Computed values

crystal	symmetry	system	method	remark	result	experiment
WS2	-	Te_S in a sheet, substituted fraction x = 1/24	DFT-PBEsol	-	lattice constant a 3.157 Å; height between the outermost atoms 3.592 Å; mean distance from the doped site to its 3 nearest neighbours 2.708 Å; change in area per atom 0.707 %	-
SnSb2Te4	R-3m	2D slab, 2 layers thick	DFT-HSE06	-	computed smallest direct gap 0.580 eV	-
WSiC2	P63mc	Cr_W, substituted fraction x = 1/8	optB86b-vdW	-	density of states within about 0.4 eV of the Fermi level 0.429 states/eV per atom; spin polarisation near the Fermi level 5.26 %; net spin moment of the cell 1.377 μB; largest spin moment on one atom 1.401 μB	-
SnSSe(110) surface	Imma	10.6-Å-thick slab	DFT-r2SCAN	-	electron affinity 5.20 eV	-
RhPt	R-3m	-	DFT-PBEsol	-	formation energy 0.00 eV per atom	-
Si2GeSn	P3m1	(11-20) surface, 4.1 Å film, hydrogen-capped	SevenNet-l3i5 (machine-learned potential)	-	surface energy relative to the bulk and H2 molecules 0.300 J/m²	-
MoRh	R-3m	(0001) biaxial strain ε = -1% (a {111} plane of the underlying cubic structure)	r2SCAN+rVV10	-	density of states within about 0.4 eV of the Fermi level 0.898 states/eV per atom	-
Y2ScInN4	R-3m	-	DFT-PBE	-	elastic Debye temperature 564.8 K	-
1T-SnS2	-	Sb_Sn, -1.6% biaxial strain in the (0001) plane, 1/18 doping	PBE+D3(BJ)	-	lattice constant a 3.609 Å; lattice constant c 5.883 Å; mean distance from the doped site to its 6 nearest neighbours 2.608 Å; change in volume per atom -0.061 %	-
PdZnAl4(100) surface	I422	9.3-Å-thick slab	DFT-r2SCAN	-	work function 4.13 eV	-
InAlSb2(11-20) surface	R3m	4.5-Å-thick slab	MACE-MPA-0 (machine-learned potential)	-	surface energy 0.38 J/m²	-
TaWSe2Te2	P3m1	Br_Se (next to 3 Ta), +2% biaxial strain in the (0001) plane, 1/8 doping	DFT (LDA)	doubtful: it includes the strain energy of another functional's geometry	substitution energy -0.76 eV	-
TiNiAl4	Amm2	(010) surface, 5.9 Å film	DFT (LDA)	doubtful: it includes the strain energy of another functional's geometry	surface energy 1.88 J/m²	-
BiSbSeS2	-	sheet	LAK	doubtful: it includes the strain energy of another functional's geometry	energy of mixing from BiSbS3 and BiSbSe3 as such sheets 4.335 meV/atom	-
MgCdSSe	R3m	Br substituting for S, 1 in 7	vdW-DF-C09	doubtful: it includes the strain energy of another functional's geometry	substitution energy 1.00 eV	-
AlVC2	P63mc	-	DFT-PBEsol	-	bulk modulus 166 GPa	-
ZnPbO2	-	sheet	DFT (LDA)	doubtful	ionization energy 4.21 eV	-
2H-MoTe2	P63/mmc	neutral Mo vacancy, 24-atom cell, Te-rich	rev-vdW-DF2	-	formation energy 2.27 eV	-
W2MoReS8	Pm	sheet, 1 layer	r2SCAN+D3(BJ)	-	cleavage energy 0.45 J/m²	-
MgCdZnO3	P21	neutral O vacancy (next to 1 Cd, 1 Mg and 2 Zn), 24-atom cell, from the pure elements	DFT-PBEsol	-	formation energy 3.79 eV	-
GaAs	P3m1	-	DFT-PBE	-	lattice constant a 4.066 Å; lattice constant c 6.698 Å	-
Sn3Pb3Ge6Si8	Pm	-	DFT-PBE	-	volume 26.7 Å³ per atom	-
Ge2Sn3SiN8	Pm	C_N (site 3 of 8), 12.5% C doping	revTPSS	-	net spin moment of the cell 1 μB; largest spin moment on one atom 0.379 μB	-
Ga2ScN3	P63mc	neutral Ga vacancy (site 1 of 2), 48-atom cell	DFT-PBE	-	mean outward shift of the defect site's first shell of neighbours 0.228 Å; largest shift of a host atom 0.235 Å	-
beta-Cu2P2O7	C2/m	-	DFT-r2SCAN	-	largest spin moment on one atom 0.726 μB	-
Be5Pd	Cm	ε_biaxial = -0.5%, strain plane (110)	DFT-PBE	-	lattice constant a 7.316 Å; lattice constant b 4.214 Å; lattice constant c 4.243 Å	-
HfTi2N3	P-3m1	-	DFT (LDA)	-	density of states within about 0.4 eV of the Fermi level 0.357 states/eV per atom	-
ScCu2PS2	I4/mmm	(100) surface, 5.5 Å film	DFT-PBEsol	-	work function 5.79 eV	-
CsCl-type MgRh	Pm-3m	-	DFT-PBE	doubtful	density of states within about 0.2 eV of the Fermi level 0.638 states/eV per atom	-
MoGeSi(110) surface	I4mm	11.5-Å-thick slab	rev-vdW-DF2	-	density of states within about 0.2 eV of the Fermi level 0.523 states/eV per atom	-
MgO	Fm-3m	-	PET-OMat-S (machine-learned potential)	-	bulk modulus 153 GPa	bulk modulus = 163 GPa (periclase, adiabatic)
PdNiGeSi	Pm	-	RPBE	-	density of states within about 0.4 eV of the Fermi level 0.290 states/eV per atom	-